Calculated properties

Task: estimate the DD-PBE0 on HSE06 geometries result for Zn on Si's site in 4H-SiC (P63mc) (4H polytype, charge -1, spin 1/2, on the hexagonal site of Si, about Cs symmetry, nucleus: Si with 4 C at 1.86 to 1.90 Å, 1.86 Å from the atom with the most spin, mean of 2 alike).
Answer: net unpaired spin inside the atomic Voronoi polyhedron 0.006 electrons

Q: What does HSE give for a defect pair of a substitutional indium dopant and a substitutional boron dopant in diamond cubic Si (#227) (charge -1, spin 1/2, about C3v symmetry, nucleus: In with 1 B at 2.46 Å and 3 Si at 2.56 Å, part of the defect, 2.46 Å from the atom with the most spin)?
A: The net unpaired spin inside the atomic Voronoi polyhedron is 0.117 electrons, the s contribution to the site's PAW-sphere spin magnetisation is 0.006 electrons, the p-orbital spin population in the atom's PAW sphere is 0.160 electrons and the integrated d spin density inside the atomic PAW sphere is 0.013 electrons.

Q: What does HSE give for Al on Hf's site next to interstitial F in monoclinic HfO2 (P21/c) (charge -1, spin 1/2, about C1 symmetry, nucleus: F with 3 Hf at 2.12 to 2.66 Å and 3 O at 2.36 to 2.42 Å, part of the defect, 2.36 Å from the atom with the most spin) (remark: this charge is never the stable one)?
A: The net unpaired spin inside the atomic Voronoi polyhedron is 0.000 electrons and the p-orbital spin population in the atom's PAW sphere is 0.001 electrons.

Q: What does PBEsol on HSE06 geometries give for C on N's site next to P on Si's site in β-Si3N4 (P63/m) (charge -1, spin 1/2, on the N site with 3 Si at a mean 1.74 Å, about Cs symmetry, nucleus: Si with 4 N at 1.71 to 1.74 Å, 5.87 Å from the atom with the most spin, mean of 2 alike) (remark: this charge is never the stable one)?
A: The net unpaired spin inside the atomic Voronoi polyhedron is 0.009 electrons.